First-principles data

diamond (carbon), V$_\text{C}$–B$_\text{C}$ pair, charge 0, spin 1/2, about Cs symmetry, nucleus: C with 4 C at 1.53 to 1.55 Å, 2.43 Å from the atom with the most spin, mean of 2 alike by r²SCAN on HSE06 geometries (remark: may be spin-contaminated; in a test radical the isotropic part was over 25% off the all-electron value) -> isotropic ¹³C hyperfine coupling constant 28.9 MHz, b(¹³C) (where A∥ = a + 2b) 4.35 MHz
4H-silicon carbide (P6$_3$mc, hexagonal), N$_\text{i}$–P$_\text{Si}$ pair, 4H polytype, charge +1, spin 1/2, on the quasi-cubic site of Si, about C1 symmetry, nucleus: C with 1 P at 1.80 Å and 3 Si at 1.88 to 1.93 Å, 2.72 Å from the atom with the most spin by DD-PBE0 on HSE06 geometries -> isotropic ¹³C hyperfine coupling constant 17.7 MHz, b(¹³C) (where A∥ = a + 2b) 3.27 MHz, spin density integrated over the atom's Voronoi cell 0.029 electrons
beta-silicon nitride, Ge$_\text{Si}$–C$_\text{N}$ pair, charge 0, spin 1/2, on the N site with 3 Si at a mean 1.73 Å, about Cs symmetry, nucleus: C with 2 Si at 1.80 Å and 1 Ge at 1.86 Å, part of the defect and with the most spin by DD-PBE0 on HSE06 geometries -> isotropic ¹³C hyperfine coupling constant 62.9 MHz, b(¹³C) (where A∥ = a + 2b) 67.3 MHz, spin density integrated over the atom's Voronoi cell 0.743 electrons
2H-aluminum nitride, C$_\text{Al}$ defect, charge 0, spin 1/2, about Cs symmetry, nucleus: C with 3 N at 1.48 to 1.49 Å, part of the defect and with the most spin by HSE -> isotropic ¹³C hyperfine coupling constant 122 MHz, b(¹³C) (where A∥ = a + 2b) 75.3 MHz, spin density integrated over the atom's Voronoi cell 0.640 electrons, net s-electron spin within the atom's projector augmented-wave sphere 0.031 electrons, integrated p spin density inside the atomic PAW sphere 0.392 electrons